Calculated properties

- amorphous In-Ga-Zn oxide (In:Ga:Zn = 1:1:4), In atom (with a share of the trapped electrons; neighbours O at 2.14, 2.22, 2.23 and 2.26 Å; nearest metal Zn at 2.63 Å; 4.28 Å from the defect) at interstitial H (charge -1; as a hydroxyl; nearest metals Zn at 2.3 Å, Zn at 2.7 Å, Zn at 2.7 Å, Ga at 2.8 Å and In at 2.8 Å): HSE06 ΔSCF on r²SCAN geometries (remark: not checked against measurements; a learned potential made the glass; metals trap two of the electrons, and in HSE06 such forms are almost never as stable as charge +1; includes a lasting rearrangement of the glass; without the cell's charged background, about 0.2 eV higher per unit of positive charge) In 3d binding energy relative to the average for indium in the defect-free film -0.41 eV
- a-InGaO (In:Ga = 1:1), In atom (neighbours O at 2.15, 2.15, 2.16, 2.26, 2.30 and 2.37 Å; nearest metal Ga at 3.04 Å; 3.56 Å from the defect) at interstitial H (charge +1; as a hydroxyl; nearest metals Ga at 2.4 Å, Ga at 2.4 Å, In at 2.8 Å, In at 2.9 Å and Ga at 3.0 Å): r²SCAN ΔSCF (remark: not checked against measurements; a learned potential made the glass; includes a lasting rearrangement of the glass; without the cell's charged background, about 0.2 eV higher per unit of positive charge) In 3d binding energy relative to the average for indium in the defect-free film 0.46 eV